Simulation summary

formula	symmetry	case	functional	energy in RPBE above the mixture of its competing phases [meV per atom]
Na3TaTe4	I-43m	compare: mixture	RPBE against the same mixture	36